Calculated properties

Q: What does G0W0 from r2SCAN give for Ra2Ge [Fm-3m]?
A: The τ_e at 2 eV (G₀W₀) is 6.2 fs, the mean free path for inelastic scattering of 2 eV electrons at the G0W0 level is 2.3 nm, the mean free path for inelastic scattering of 5 eV electrons at the G0W0 level is 0.9 nm, the G0W0 hole lifetime at 2 eV is 1.8 fs and the G0W0 hole inelastic mean free path at 2 eV is 0.5 nm.

Task: estimate the r2SCAN result for a V5C2(3 0 -1) slab [C2/c].
Answer: work function 4.1 eV

Task: estimate the r2SCAN+U result for VSnO4 [I4_1md].
Answer: modulus of rigidity 106 GPa and modulus of elasticity in tension 275 GPa

Task: estimate the Boltzmann equation in r2SCAN, with Al's mass set to 69.7 result for AlGa3N4 [Pmn2_1] (temperature: 300, mass of: Al, mass: 69.7).
Answer: wave-like tunneling fraction of the lattice thermal conductivity at 300 K from the Boltzmann transport equation in r2SCAN with the mass of one element altered 0.00 %, four-phonon contribution to the total scattering rate of heat-carrying phonons at 300 K with one element's mass modified (BTE, r2SCAN) 5.0 %, Λ_50 at 300 K (phonon BTE, r2SCAN, mass of one element changed) 385.2 nm, BTE-calculated LTC along the a axis at 300 K using r2SCAN with one element assigned a different mass 200.56 W m⁻¹ K⁻¹, κ_l,b (300 K, BTE, r2SCAN, mass substitution on one element) 197.02 W m⁻¹ K⁻¹ and κ_L along c at 300 K (r2SCAN BTE, mass of one atomic species changed) 203.28 W m⁻¹ K⁻¹

Q: What does r2SCAN+rVV10 give for Pb2Sb2Te4S [P-3m1]?
A: The V/N is 32 Å³/atom.

Q: What does HSE06 give for orthorhombic lanthanum scandate [Pnma]?
A: The BTE-calculated κ_latt in the direction of easiest heat flow at 300 K (DFT-HSE06) is 5.40 W m⁻¹ K⁻¹.

Task: estimate the r2SCAN result for MgHfO3 (magnesium hafnate) [R-3].
Answer: magnetic moment per atom 0.0 Bohr magnetons per atom

Task: estimate the r2SCAN result for Nd2Mn3CuGe4 [P-4m2] (remark: 4f moments left out).
Answer: magnetic moment per atom 0.0 Bohr magnetons per atom

Q: What does r2SCAN give for an AuTa2(0 0 1) slab [P4_2/mnm]?
A: The γ_surf is 2.4 J m-2.

Task: estimate the r2SCAN result for AlMg14CuO16 [Pmmm].
Answer: phonon mean free path at which the normalized cumulative κ_L reaches 0.5 (BTE with r2SCAN, T = 300 K) 23.4 nm, average lattice thermal conductivity κ_L at 300 K without isotope scattering (Boltzmann transport equation, r2SCAN) 9.66 W m⁻¹ K⁻¹ and r2SCAN BTE 4ph share of heat-carrying phonon scattering at T = 300 K 17.5 %

Q: What does rev-vdW-DF2 give for Sc2C [P-3m1]?
A: The density is 3.19 g/cc, the decomposition energy ΔE_d (compound minus competing phases) is 38 meV/atom and the Fermi-level density of states is 0.99 per eV per atom.

Task: estimate the r2SCAN result for Hg2Sr5 [C2/c].
Answer: largest site-resolved magnetic moment 0.18 μB, magnetisation μ_0M 0.05 T and magnitude of the spin polarization at the Fermi level 3 %

Task: estimate the r2SCAN result for Ag3MgY2 [P-3m1].
Answer: modulus of rigidity 21 GPa and modulus of elasticity in tension 58 GPa

Q: What does HSE06+D3 give for ErAgS2 [I41md]?
A: The V/N is 21 Å³/atom.

Task: estimate the AMSET without the carriers' screening of phonons (r2SCAN's bands fitted to HSE06's, with spin-orbit coupling) result for HgGa4As4Se [Imm2] (temperature: 600, bands: hse06, carriers: electrons, doping: 19).
Answer: relative contribution of polar optical phonons to electron scattering in the pure crystal at 600 K 94 %, 1/τ_POP (electrons, pure crystal, 600 K) 21.8 per ps and AMSET thermopower at n = 10¹⁹ cm⁻³ and T = 600 K -92 uV/K

Task: estimate the r2SCAN result for V3O8H [P2_1/m].
Answer: electronic part of the relative permittivity (ε_el) 4.83